First-principles data

According to RPBE//rev-vdW-DF2, the elementary step cyclo[CCH2CH2CH(O)CHCH2CH2CH]* → cyclo[CCH(O)CH2CH2CCHCH2CH2]* + H* on the Rh(211) surface (remark: not checked against measurements) has a reaction energy relative to isolated adsorbed species, without coadsorbate interactions of 0.31 eV.